{"formula": "Mn2Ga", "sg": "I4/mmm", "xc": "DFT-r2SCAN", "V/N [Å³/atom]": 14.5}
{"formula": "Sr₂VO₄", "sg": "I4/mmm", "xc": "r²SCAN+U", "highest magnetic moment on any atom [Bohr magnetons]": 0.77, "μ_0M_s [T]": 0.00, "ferromagnetic stabilization energy relative to the lowest competing magnetic order [meV per magnetic atom]": -9}
{"formula": "Y₅C", "sg": "P-3m1", "xc": "DFT-r2SCAN", "V/N [Å³/atom]": 28.4}
{"formula": "Sr₂FeGaAsO₃", "sg": "P4/nmm", "xc": "DFT-PBEsol", "mass density [g cm⁻³]": 5.99, "energy above the convex hull of competing phases [meV/atom]": 4, "DOS at EF [per eV per atom]": 0.07}
{"formula": "NbSbSe₄", "sg": "P3", "xc": "r²SCAN+rVV10", "V/N [Å³/atom]": 25.2}
{"formula": "Fe₂O₃·2H₂O", "sg": "C2", "xc": "the RPA on the spins' coupling (on r²SCAN+U's orbitals)", "energy of antiparallel relative to parallel spins in the random phase approximation [meV per magnetic atom]": -289, "superexchange interaction via one bridging anion in the random-phase approximation [meV]": -96.4}
{"formula": "CaS₃O₉", "sg": "C2", "xc": "derived from DFT (r²SCAN)", "band gap of the r2SCAN starting point for G0W0 [eV]": 2.71}
{"formula": "LiCu₃Mn₅O₁₂", "sg": "I2₁2₁2₁", "xc": "r²SCAN+U", "net spin moment [μB per atom]": 0.71}
{"formula": "Mn₅Al₂Si₃", "sg": "P2₁", "xc": "DFT-r2SCAN", "highest magnetic moment on any atom [Bohr magnetons]": 2.79, "μ_0M_s [T]": 1.13, "spin polarization ratio at the Fermi energy (absolute value) [%]": 68, "ferromagnetic stabilization energy relative to the lowest competing magnetic order [meV per magnetic atom]": 18}
{"formula": "Zr₆AlGe", "sg": "Fm-3m", "xc": "DFT-r2SCAN", "V/N [Å³/atom]": 20.6}
{"formula": "Mn₂RuAl₂Ge (110) surface", "sg": "P4/mmm", "xc": "DFT-r2SCAN", "surface energy [J/m²]": 1.31}
{"formula": "Ni7Zn", "sg": "Fm-3m", "xc": "DFT-PBEsol", "highest magnetic moment on any atom [Bohr magnetons]": 0.53, "μ_0M_s [T]": 0.45, "spin polarization ratio at the Fermi energy (absolute value) [%]": 64, "ferromagnetic stabilization energy relative to the lowest competing magnetic order [meV per magnetic atom]": 24}
{"formula": "Cs2Ba3Bi4", "sg": "P21/c", "xc": "r²SCAN+rVV10", "net spin moment [μB per atom]": 0.00}
{"formula": "ThFe₂Ge₂", "sg": "I4/mmm", "xc": "DFT-r2SCAN", "highest magnetic moment on any atom [Bohr magnetons]": 2.61, "μ_0M_s [T]": 0.00, "spin polarization ratio at the Fermi energy (absolute value) [%]": 0.00, "ferromagnetic stabilization energy relative to the lowest competing magnetic order [meV per magnetic atom]": -11}
{"formula": "L10 MnAl", "case": "double counting: fixed, bands: r2scan, kelvin: 600", "xc": "r²SCAN+DMFT at 600 K with a fixed double counting, paramagnetic", "paramagnetic DMFT band gap [eV]": 0.0, "largest long-lived local moment along one axis in paramagnetic DMFT [Bohr magnetons]": 2.36, "largest instantaneous local magnetic moment along one axis from DMFT [Bohr magnetons]": 2.82}
{"formula": "SrZr(BO₃)₂", "sg": "P6₃/m", "xc": "DFT-r2SCAN", "computed band-gap energy [eV]": 5.25}